Simulation summary

- amorphous SiO2 slab with 4.1 Si-bound CH3 groups per nm² of surface, etch step (*O)3Si(CH3) + HF(g) + HF(g) → (*O)3SiF + CH4(g) + HF(g) (HF replacing CH3, with a second HF as the proton's relay), Si center with bond distances of 1.62, 1.64 and 1.67 Å to O and 1.85 Å to C before reaction, 1.85 Å bond cleaved, 1.45 nm² simulation cell: r2SCAN+rVV10 (remark: may include the release of crowding strain; one patch of a glass that a learned potential made; one site of one small amorphous model) bond length d_Si–F in the product for the bond formed in the reaction 1.58 Å